Computed values

formula  space group  system  functional  remark  distance from the Sr atom to its nearest neighbour, As (charge +1) [Å]  displacement of the Sr atom from the lattice site (charge +1) [Å]
luzonite Ga3AlAs4  P-43m  Sr on Al's site, an ordered alloy  r²SCAN  this charge state isn't settled  2.81  0.91